Calculated properties

According to r2SCAN-D4/SMD//B3LYP-D4, F⁻-induced scission of the Si-Cl bond of the halogen-etched Si model cluster Si(SiH₃)₃-Cl in water (2 further explicit waters, etchant at 1 mol/L, associative path) (remark: this method missed its lab check; the change with temperature is unreliable; rough, as its top isn't a saddle) has a log10 of the per-bond transition state theory rate in s⁻¹ at 80 °C in 1 M etchant of 6.9.

According to LDA on r2SCAN+rVV10 geometries, a slab model of the tetragonal Hf₀.₅Zr₀.₅O₂ (001) surface (P42/nmc, free-standing, 6 cation layers) (indexed on a 3.6 × 3.6 × 5.2 Å cell, Hf and Zr in alternate planes, with 2 H2O taken up on each face per 26 Å² cell) (remark: not checked against measurements) has a bulk energy of the parent phase with respect to monoclinic P21/c bulk of 84.5 meV per cation.

According to HSE06, wurtzite AlN with 25% La on the cation sublattice, the La atoms occupying only every other basal plane (stress-free, Al36La12N48 cell) (remark: the same calculation in r2SCAN+rVV10 missed its lab check) has a k_t² of 1.6 %.

According to HSE06 ΔSCF on r2SCAN+rVV10 geometries, an F atom (bonded to Nb) of intact adsorbed NbF5 on (101) surface of α-cristobalite SiO₂ with a single-silanol density of 4.9 nm⁻² (coverage 0.61 per nm²) (remark: its lab check passed, but had no case like this) has an E_B(F 1s) (adsorbate-free surface E_vac = 0, calibrated to one experimental line) of 692.28 eV.

According to HISS, a Ga dangling bond (backed by three As) with added OH near the interface of Al2O3 on In0.5Ga0.5As(110) (0.8 Å into the In0.5Ga0.5As from interface 2, the lower (110) face of In0.5Ga0.5As against Al2O3) (remark: one site in one model; the site was built around H, so may be tight; a lower structure may be missing; the passivant also bonds to other atoms; includes a wider rearrangement of the stack; not checked against measurements) has a passivation reaction energy (negative if exothermic) exchanging atoms with O2 molecules and H2 molecules (Fermi level at mid-gap of In0.5Ga0.5As) of -4.08 eV and a passivation reaction energy (negative if exothermic) from H2O, releasing 1/2 H2 (Fermi level at mid-gap of In0.5Ga0.5As) of -1.33 eV.

According to HSE06, F on O's site in monoclinic ZrO2 (P21/c) (charge 0, spin 1/2, on the O site with 3 Zr at a mean 2.09 Å, about C1 symmetry, nucleus: Zr with 7 O at 2.06 to 2.25 Å, 3.41 Å from the atom with the most spin) (remark: hardly checked against measurements for such a metal; the orbital term is left out, and may be large; the isotropic part lacks core polarization) has an anisotropic component (A∥ − A_iso)/2 of the ⁹¹Zr hyperfine tensor of 1.15 MHz.

According to HSE06, W incorporated on the B sublattice (WB) in cubic BN has a zero-phonon line for hole capture in charge state 0 of 4.20 eV, a reorganization energy for hole capture by the q = 0 defect of 0.57 eV, an average vibrational quantum for hole capture by a center of charge 0 of 100 meV, a classical activation barrier to radiationless hole capture at a centre of charge 0 of 5.77 eV, an emission maximum assuming radiative hole capture by a center of charge 0 of 3.63 eV and a PL band width W(300 K) for hole capture by the 0 state of 0.57 eV.

According to PBE0-D3(BJ)//ωB97X-D3(BJ), the product complex for the gas-phase abstraction reaction ReCl₅ + SiH₃ → ReCl₄ + SiH₃Cl (quartet) (remark: not checked against measurements; strong spin-orbit coupling is left out) has a ΔH(298 K) relative to separated reactants of -226.0 kJ/mol.

According to transition-state theory with Eckart tunneling on PBE0-D3(BJ)//ωB97X-D3(BJ), the gas-phase reaction Ru(C2H5)Cp(CO)2 + SiH(OSiH3)3 → Ru(Si(OSiH3)3)Cp(CO)2 + C2H6 (second reactant: a molecular model of a hydride; surface modeled: silica) (remark: not checked against measurements; part of the path wasn't followed, so the barrier may be higher; a far lower saddle may exist) has a log10 of the bimolecular rate constant in cm³/(molecule·s) at 100 °C (high-pressure limit) of -30.2, a log10 of the bimolecular rate constant in cm³/(molecule·s) at 200 °C (high-pressure limit) of -27.2, a log10 of the bimolecular rate constant in cm³/(molecule·s) at 300 °C (high-pressure limit) of -25.2 and a log10 of the bimolecular rate constant in cm³/(molecule·s) at 400 °C (high-pressure limit) of -23.7.

At the ωB97M-V//ωB97X-D3(BJ) level, the gas-phase dissociative electron attachment e⁻ + SbHBr → SbH + Br⁻ (remark: not checked against measurements) shows a 0 K thermochemical limit for the reaction of -0.66 eV.

According to optB88-vdW//rev-vdW-DF2, the reaction CH3CH(CH2)NCHCNC(CH2)CH2* + O* → CH3CH(CH)NCHCNC(CH2)CH2* + OH* on Ni(111) (remark: the same calculation in rev-vdW-DF2 missed its lab check) has a reaction barrier referenced to the separately adsorbed reactants of 1.19 eV.

According to PBEsol on HSE06 geometries, an As–vacancy defect pair (AsN–VN) in hexagonal GaN (charge 0, spin 1/2, about Cs symmetry, nucleus: Ga with 2 N at 1.96 to 1.97 Å, 1 As at 2.31 Å and 1 Ga at 2.61 Å, 3.15 Å from the atom with the most spin) has a ⁶⁹Ga nuclear quadrupole coupling eQV_zz/h of 13.8 MHz and a spin density integrated over the atom's Voronoi cell of 0.133 electrons.

At the r2SCAN-D4//ωB97X-D3(BJ) level, the gas-phase dissociation PMe2(NHMe) → PMe2 + NHMe (remark: not checked against measurements) shows a bond cleavage energy at 0 K of 2.89 eV.

At the r2SCAN level, Be substituting for Ru at the I2 intrinsic stacking fault on (0001) in Ru (#194) (remark: not checked against measurements) shows a segregation energy at the site closest to the fault plane (negative = bound) of -0.215 eV.

According to rev-vdW-DF2//r2SCAN+rVV10, the reaction [C6H6N]* + Mo(PhEt)2 → [C6H6N]Mo(PhEt)* + PhEt (Mo(PhEt)2 = bis(ethylbenzene)molybdenum) at a full inhibitor layer of aniline (bound by aniline → C6H6N* + ½ H2; 4.5 per nm²), less one molecule per cell, on bare TiN(100) (1.78 nm² cell) (remark: not checked against measurements; a structure isn't fully relaxed) has a ΔE, separated reactants → adsorbed products of 0.77 eV and a reaction energy to the fully separated products, referenced to the separated reactants of 1.30 eV.

At the rev-vdW-DF2//r2SCAN+rVV10 level, the etch step (*N)2SiF2 + HF(g) → (*N)SiF3 + *NH (HF breaking the Si-N back bond; once the site has reacted with 1 HF) on a-Si₃N₄ surface model with 4.3 NH₂ sites and 4.3 NH sites per nm² (at the Si that starts bonded to F at 1.59, F at 1.61, N at 1.73 and N at 1.75 Å, whose 1.73 Å bond breaks, 1.16 nm² cell) (remark: not checked against measurements; its edge-sharing tetrahedra may be unusually reactive; one patch of a glass that a learned potential made; one site of one small amorphous model; the surface is metastable, as it has a lower form) shows an E(product) − E(separated reactants) of -0.02 eV.